Simulation summary

Task: estimate the DFT-r2SCAN result for a titanium dopant on a zirconium site (site 2 of 2) in ordered Hf0.5Zr0.5H2 (space group Imma, #74) (substituted fraction x = 1/4).
Answer: a-axis length 6.410 Å, lattice parameter b 10.12 Å, lattice parameter c 6.415 Å, average bond length at the dopant site (8 nearest neighbors) 1.980 Å and atomic volume change ΔΩ/Ω0 -2.644 %

Experimentally, NiMn (Pm-3m) has a = 2.97 Å (β, cubic, powder, precipitate isolated from aged Fe-Ni-Mn martensite, X-ray diffraction).
Q: What does DFT-PBEsol give for B2 NiMn (space group Pm-3m, #221)?
A: The a-axis length is 2.868 Å, the ρ is 7.998 g/cm3, the average nearest-neighbor distance is 2.484 Å and the shortest nearest-neighbor distance is 2.484 Å.

Q: What does RPBE give for the ordered InP0.8As0.2 (100) surface (space group Imm2, #44) (8.5 Å thick layer)?
A: The valence band maximum below the vacuum level is 4.97 eV.

Q: What does PET-OMat-S (machine-learned potential) give for Cs5KTe2H2 (space group I4/mmm)?
A: The K0 is 12 GPa.

Task: estimate the DFT-PBE result for a silicon dopant on an arsenic site in ordered Ta0.5Nb0.5As0.5P0.5 (space group Imm2, #44) (substituted fraction x = 1/9).
Answer: electronic DOS in a window of about ±0.4 eV centered on the Fermi energy 0.265 states/eV per atom

In experiments on undoped Ta2O5 (phase not stated), the band gap is 4.2 eV (300 K).
Q: What does DFT-r2SCAN give for a neutral oxygen vacancy (site 1 of 3) in tantalum oxide (Ta2O5) (space group Cmmm, #65) (biaxial ε∥ = -1% on (001), 28 atoms/cell) (remark: doubtful: the moment doesn't fit the electron count, so bands are partly filled on this k-mesh)?
A: The theoretical largest eigenvalue gap in the neighborhood of the Fermi level is 2.433 eV and the theoretical highest occupied to lowest unoccupied eigenvalue gap is 0.000 eV.

Task: estimate the PBE+D3(BJ) result for ordered BiBr0.5I2.5 (space group Cm, #8).
Answer: K0 11 GPa

Task: estimate the mBJ result for a gold dopant on a magnesium site in ordered Hg0.5Mg0.5Se (space group P3m1, #156) (substituted fraction x = 1/9) (remark: doubtful).
Answer: total spin moment ms of the cell 0.992 μB